Simulation summary

zinc-blende-type Al0.75Sc0.25N alloyed with Zr, with cation-site fractions of 6.25% Zr and 2.08% compensating vacancies, 0 GPa, Al32Sc12Zr3N48 quasirandom supercell, single configuration; HSE06 on r2SCAN+rVV10 geometries (remark: not checked against measurements); valence-band maximum relative to that of the wurtzite phase, aligned at the anions: 0.25 eV; CBM relative to wurtzite CBM (aligned at the anions): -0.61 eV